Computed values

The etch step (*NH)2(*O)Si(OH) + HCl(g) → (*NH)2SiCl(OH) + *OH (HCl breaking the Si-O back bond) on amorphous Si2N2O with NH2, OH and NH surface densities of 1.7, 3.4 and 3.4 nm⁻², respectively (at the Si atom initially bonded to two O (1.62, 1.66 Å) and two N (1.70, 1.73 Å), 1.66 Å bond cleaved, 1.18 nm² surface cell) was studied in RPBE//r²SCAN+rVV10 (remark: r2SCAN+rVV10 missed its lab check on barriers; a higher saddle may lie on the way; its edge-sharing tetrahedra may be unusually reactive; one patch of a glass that a learned potential made; one site of one small amorphous model; the saddle covers only a later part of the step; the surface is metastable, as it has a lower form), where its transition-state energy relative to the separated reactants equals 1.51 eV.

Within r²SCAN ΔSCF on r²SCAN+rVV10 geometries, a B atom (in BCl2; bonded to 2 Cl, and to O of the surface) of reacted BCl3 (split into BCl2 (on O and Zn) and Cl (on Zn)) on bare wurtzite ZnO(10-10) (coverage 0.75 per nm²) (remark: its lab check passed, but had no case like this; other products may be lower; less sure, as electrons probably drifted into a level that the hole pulls down) is found to have an E_B(B 1s) (adsorbate-free surface E_vac = 0, calibrated to one experimental line) of 198.50 eV.

Within DFT-LDA, polar orthorhombic (Pca21) ZrO2 with Nd on 6.25% of the cation sites and compensating vacancies on 1.56% of the O sites ((111) film with ε_xx = ε_yy = -2% in the film plane, one quasirandom Zr30Nd2O63 supercell, monodomain, index 1 for the long axis, index 3 for the polarization direction relative to fluorite) (remark: not checked against measurements; functionals disagree widely) is found to have a piezoelectric tensor component e33 of 0.42 C/m2.

A Mn dopant on a Zr site in monoclinic ZrO2 (P21/c) (charge +2, spin 1/2, about C1 symmetry, nucleus: O with 1 Mn at 1.84 Å and 2 Zr at 2.11 to 2.19 Å, 1.84 Å from the atom with the most spin) was studied in HSE (remark: the ground state is unsure; may be spin-contaminated), where its ¹⁷O HFC principal value A_ii (lowest in magnitude) equals -10.1 MHz, its intermediate-magnitude principal value of the ¹⁷O hyperfine tensor equals -12.2 MHz, its oxygen-17 hyperfine interaction tensor eigenvalue farthest from zero equals 32.2 MHz and its core-polarisation term of the isotropic ¹⁷O HFCC equals 0.59 MHz.

Within r²SCAN on HSE06 geometries, Si on Al's site next to a vacancy of Al in wurtzite AlN (P63mc) (charge +1, spin 3/2, about C1 symmetry, nucleus: Si with 4 N at 1.70 to 1.79 Å, part of the defect, 5.02 Å from the atom with the most spin) (remark: the ground state is unsure) is found to have a net unpaired spin inside the atomic Voronoi polyhedron of -0.001 electrons.

Within LC-ωPBE-D3(BJ)/SMD//B3LYP-D4 with no outer waters, the aqueous conversion of [Cu(C5H8NO2)(H2O)4]⁺ (octahedral, doublet, ligand bound by 1 amine N and 1 carboxyl O) to [Cu(C5H8NO2)(H2O)3]⁺ (square pyramidal, doublet, ligand bound by 1 amine N and 1 carboxyl O) (balanced by liquid water; ligand, in any protonation state: L-prolinate) (remark: not checked against measurements) is found to have a ΔG° at 25 °C of -6.2 kJ/mol.

Within rev-vdW-DF2//r²SCAN+rVV10, the reaction Al* + 3 F* + SiBr4(g) → Al vacancy + AlF2Br(g) + SiFBr3(g) at a top Al atom (originally bonded to 6 F) on six-coordinate site of α-AlF3(01-12) (surface unit cell of 1.92 nm²) (remark: r2SCAN+rVV10 missed its lab check on which materials etch) is found to have an energy of the overall reaction per atom removed of 4.58 eV.

cleavage of hydrogen from surface-bound AlH2Cl, with AlHCl and H both staying adsorbed, on Ni2Al3(10-11) terminated by aluminum was studied in r²SCAN+rVV10//rev-vdW-DF2 (remark: the same calculation in rev-vdW-DF2 missed its lab check), where its activation barrier relative to the adsorbed reactant equals 0.38 eV and its E_a,app (from the gas-phase reactant) equals -2.10 eV.

Co(0001) slab, initially bare, with H surface coverage of 6.3 atoms per square nanometre (surface unit cell of 0.63 nm²) was studied in r²SCAN+rVV10, where its mean Bader charge (added H bonded to 3 Co, in an hcp hollow) equals -0.36 e and its mean H-Co bond length (added H bonded to 3 Co, in an hcp hollow) equals 1.745 Å.

Within r²SCAN, an O atom (bonded to 2 In and 1 Ga at 1.83 to 2.19 Å) in amorphous In-Ga-Zn oxide (In:Ga:Zn = 2:3:1) (defect-free, quenched sample 3) (remark: such values missed their lab check; a learned potential made the glass) is found to have a ¹⁷O quadrupole coupling constant (C_Q) of -2.14 MHz and an asymmetry parameter of the nuclear quadrupole interaction of 0.89.

Within optB88-vdW//rev-vdW-DF2, N2H4 adsorbed on Ru(0001) precovered with 2.9 CH2CHCH2 per nm² (1.02 nm² cell) (remark: the same calculation in rev-vdW-DF2 missed its lab check on clean surfaces) is found to have an E_ads (negative if bound) of -1.10 eV and a change in adsorption energy relative to the clean surface (positive = weaker binding) of 0.57 eV.

the reaction Si3H8* → SiH3SiHSiH3* + H* on Si-terminated PtSi(011) (axes b < a < c) precovered with 6.3 Cl per nm² (1.58 nm² cell) was studied in rev-vdW-DF2 (remark: this method missed its lab check on clean surfaces' barriers; the surface itself rearranges), where its activation barrier relative to the adsorbed reactant equals 0.76 eV, its reverse activation barrier from the separately adsorbed products equals 0.60 eV and its E_a,app (from the gas-phase reactant) equals 0.39 eV.

Within rev-vdW-DF2, (CH3)3CNH2 adsorbed on ethylbenzene-precovered Mo(110) (1.7 PhEt/nm²) (1.75 nm² cell, PhEt: ethylbenzene) (remark: the search may have missed a lower arrangement of the layer) is found to have a Bader charge on the adsorbate (net) of -0.03 e, a work-function difference between the surface with and without the adsorbate of -0.28 eV and a highest harmonic wavenumber of the adsorbate of 3326 cm-1.

Mg/Mo co-doped tetragonal HfO2 (P42/nmc) with 3.12% Mg and 3.12% Mo on the cation sites (σ = 0, single SQS configuration, Hf30MgMoO64) was studied in r²SCAN+rVV10, where its effective coordination number of magnesium equals 5.6, its mean bond distance of Mg to its bonded neighbours equals 2.127 Å, its effective coordination number of hafnium equals 6.6, its mean bond distance of Hf to its bonded neighbours equals 2.133 Å, its effective coordination number of molybdenum equals 4.0 and its mean bond distance of Mo to its bonded neighbours equals 1.800 Å.

Within binary-encounter-Bethe (BEB) theory on G0W0 levels//ωB97X-D3(BJ), gaseous SiMe(NH2)2 (name: diamido(methyl)silicon) (remark: not checked against measurements) is found to have an electron kinetic energy at the ionisation cross-section peak (E_peak) of 70 eV.

Within r²SCAN+rVV10, a single Ti adatom on 1.5% biaxially tensile-strained Cu(110) (remark: this method missed its lab check on metal adatoms; the adatom is metastable, as it's lower once it enters or rearranges the surface) is found to have an atomic adsorption energy with respect to the isolated atom (negative means binding) of -4.036 eV.

(210) cleavage of CoSi2 (cobalt silicide) (Fm-3m) (cubic fluorite, opposite faces terminated by Co and Si respectively, layer spacing 0.59 Å at the cleavage plane) was studied in r²SCAN (remark: r2SCAN probably overstates the clean faces' magnetism), where its decohesion energy without relaxation at a separation of 1.05 Å beyond the equilibrium interplanar spacing equals 2.617 J/m^2, its decohesion energy without relaxation at a separation of 1.4 Å beyond the equilibrium interplanar spacing equals 3.325 J/m^2, its decohesion energy without relaxation at a separation of 1.9 Å beyond the equilibrium interplanar spacing equals 3.959 J/m^2, its decohesion energy without relaxation at a separation of 2.6 Å beyond the equilibrium interplanar spacing equals 4.400 J/m^2, its decohesion energy without relaxation at a separation of 3.6 Å beyond the equilibrium interplanar spacing equals 4.618 J/m^2 and its decohesion energy for complete rigid separation equals 4.697 J/m^2.

The reaction AlCH3(g) + H* → AlH(CH3)* (insertion in a surface bond) at a surface Ga atom on hydrogen-covered GaN(0001) (H-covered to 0.75 monolayer, 1.05 nm² periodic surface cell) was studied in rev-vdW-DF2//r²SCAN+rVV10 (remark: not checked against measurements; a higher saddle may lie on the way; a lower path may exist), where its activation energy from the adsorbed state equals 2.65 eV, its transition-state energy relative to the separated reactants equals 0.02 eV and its reverse reaction barrier equals 2.14 eV.

Within r²SCAN ΔSCF on r²SCAN+rVV10 geometries, a surface Si atom (bonded to 2 O and C, and to N of the adsorbate; 1.5 Å below the adsorbate-free surface's top heavy atom) beside adsorbed atomic N on amorphous SiO2 surface with Si-CH3 species at an areal density of 4.1 nm⁻² (0.69 nm⁻² coverage) (remark: its lab check passed, but had no case like this; one small patch, and a learned potential made the glass; at best metastable, as a reacted form is lower; a bond of the surface opens) is found to have an E_B(Si 2p3/2) (adsorbate-free surface E_vac = 0, calibrated to one experimental line) of 106.97 eV, a Si 2p3/2 binding energy shift relative to the substrate peak of -1.12 eV, a Si 2p3/2 XPS shift due to initial-state effects, measured from the substrate's own peak of -0.89 eV and a final-state component of the Si 2p3/2 CLS (referenced to the substrate line) of -0.23 eV.

Within r²SCAN, an O atom (bonded to 4 In at 2.11 to 2.23 Å) in amorphous indium-gallium oxide (3:1 In:Ga) (pristine structure from quench run 6) (remark: such values missed their lab check; a learned potential made the glass) is found to have a ¹⁷O quadrupole coupling constant (C_Q) of 2.49 MHz and an asymmetry parameter of the nuclear quadrupole interaction of 0.73.

Within r²SCAN, an extra Mo atom in amorphous MgSiO3 (charge +1, mean over cells) (remark: a learned potential made the glass) is found to have a Bader atomic charge of Mo at the migration starting point of 0.85 e, a total magnetic moment in the initial state of migration of 5 μ_B, a nearest-neighbour distance of Mo in the initial state of migration of 2.14 Å and an E_strain of the glass (initial state of migration) of 0.91 eV.

SiH3CH3* → SiH2CH3* + H* on the Si-terminated Mo3Si(110) surface with 3.7 PF3/nm² preadsorbed (1.35 nm² surface supercell) was studied in r²SCAN+rVV10//rev-vdW-DF2 (remark: the same calculation in rev-vdW-DF2 missed its lab check on clean surfaces' barriers; the layer rearranges into a higher form than its reference, and a lower one may exist; the saddle has no imaginary mode on a rigid slab), where its activation barrier relative to the adsorbed reactant equals 0.07 eV and its reverse activation barrier from the separately adsorbed products equals 0.16 eV.

the reaction SiH2Br2* → SiH2Br* + Br* on Si-terminated ZrSi2(021) (axes c < a < b) was studied in rev-vdW-DF2 (remark: this method missed its lab check; the saddle is mainly another motion than the bond's breaking), where its activation barrier relative to the adsorbed reactant equals 0.22 eV and its E_a,app (from the gas-phase reactant) equals -0.33 eV.

Within DD-r²SCAN, a Zn dopant on a Si site in 4H-SiC (P63mc) (Si(h) site, total magnetization 1 μ_B (q = -1) and 0 μ_B (q = -2)) (remark: from an extrapolated curve; such barriers missed their lab check, and real ones can be far lower) is found to have a classical barrier to hole trapping by the defect in charge state -2, from configuration-coordinate curves of 1.09 eV.

atomic O on the Si-terminated IrSi(011) surface (axes b < a < c, the most weakly bound atom of an adsorbed layer of 10.2 O atoms/nm² (8 per cell), with the others left on the surface, most stable site) was studied in rev-vdW-DF2 (remark: the layer reconstructs the surface, and other reconstructions may be lower), where its height of the oxygen atom over the uppermost atoms of the pristine surface equals 1.05 Å, its shortest d(O–Si) equals 1.69 Å, its distance from O to its nearest O neighbor in the adlayer equals 2.60 Å and its q_Bader(O) equals -1.53 e.

Within rev-vdW-DF2 on r²SCAN+rVV10 geometries, the reaction As-As + HF → As-F + H-As of one molecule with one As-As bond in As2Se3 in the amorphous state (at one 2.57 Å bond picked for a low product, with the attacked As bonded to 2 Se and 1 As, and the leaving As to 2 Se and 1 As at angles of 97° and 98° to the bond) (remark: the same calculation in r2SCAN+rVV10 missed its lab check on reaction energies; a learned potential made the glass) is found to have a reaction energy ΔE referenced to the isolated molecule and the bare glass, negative if favorable of 0.00 eV.

The etch step (*Ge)2(*SiCl)GeCl + Cl(g) → Ge-Cl-Si, with the radical bridging the two atoms whose bond has parted (Cl• breaking the Ge-Si dimer bond, from the Ge side) on Si0.5Ge0.5(100) (2×1) reconstruction with one Cl on each atom of the dimers (site Ge initially bonded to Cl (2.16 Å), Ge (2.44 Å), Ge (2.45 Å) and Si (2.47 Å), 1.22 nm² cell) was studied in r²SCAN+rVV10 (remark: one random arrangement of the alloy; without the halogen atom's spin-orbit coupling), where its ΔZPE of adsorption before reaction equals 0.01 eV.

Within HSE06 on r²SCAN geometries, a Ga atom (bonded to 4 O at 1.81 to 1.87 Å) (the higher in coupling of 2 such) in amorphous In-Ga-Zn-O (In:Ga:Zn = 1:3:2) (pristine structure from quench run 8) (remark: such values missed their lab check; a learned potential made the glass) is found to have a ⁷¹Ga C_Q of 15.5 MHz.

The band of the Al-O stretch of OH bonded to two Al (mixed with the bend of OH bonded to two Al; one mode per cell) at the reacting site after the step O-H* + (O)2HfCl2* → (O)3HfCl* + HCl (earlier: HfCl4 binds at O-H and loses Cl as HCl, then the grafted group loses Cl as HCl to another O-H) on hydroxylated α-Al2O3(0001) (15.3 bridging OH/nm²) (1.4 nm² supercell) was studied in r²SCAN+rVV10 (remark: the product may have lower forms), where its average length of the stretching bonds equals 1.831 Å and its interatomic force constant along the bond axis, from the Cartesian Hessian equals 9.7 eV/Å².

C interstitial (C_i) near the interface, nitrided SiO2 on 4H-SiC polar faces (0.6 Å into the amorphous SiO2 from interface 2, the C face, (000-1), of 4H-SiC against nitrided SiO2, bonded to 1 C + 3 Si at charge +2, bonded to 1 C + 2 Si at charge -4, Fermi level at the VBM of 4H-SiC, against graphite) was studied in HSE (remark: one site in one model; includes a wider rearrangement of the stack; its rebonding leaves an atom further out short of a bond; the defect moves or rebonds away from this site; not checked against measurements), where its defect formation energy in charge state -2 equals 9.27 eV.

Within HSE, a Ti dopant on an Y site in cubic Y2O3 (Y sublattice position coordinated by 6 O atoms, mean separation 2.28 Å, total spin magnetization 1 μB (charge state +2), 0 μB (charge state +1), metastable state of the +1 defect) (remark: the host also self-traps holes; such barriers missed their lab check, and real ones can be far lower) is found to have a classical barrier to hole trapping by the defect in charge state +1, from configuration-coordinate curves of 0.17 eV.

Within PBEsol ΔSCF on HSE06+D3(BJ) geometries, an O atom (bonded to 4 Hf at 2.05 to 2.76 Å; 4.0 Å from the defect's centre; 3.9 Å into the amorphous HfO2 from the other interface) at interstitial H (charge -1; 6.6 Å into the amorphous HfO2 from the interface) in a stack of amorphous HfO2 on monolayer WSe2 (remark: atoms' shifts narrowly missed their lab check; one small model of the interface; includes a wider rearrangement of the stack) is found to have an O 1s core-level shift with respect to the mean binding energy in the interior of a-HfO2 without the defect of -0.52 eV, an initial-state part of ΔE_B(O 1s) w.r.t. the mean E_B of interior sites in amorphous HfO2 with the defect absent of -0.51 eV and a screening contribution to the O 1s binding-energy shift with respect to the average inside the a-HfO2 without the defect of -0.01 eV.